CsTlVF6 (Imma, #74) was studied in PBE+U, where its length of lattice vector a equals 7.583 Å, its cell parameter along the b axis equals 8.576 Å and its cell parameter along the c axis equals 11.37 Å.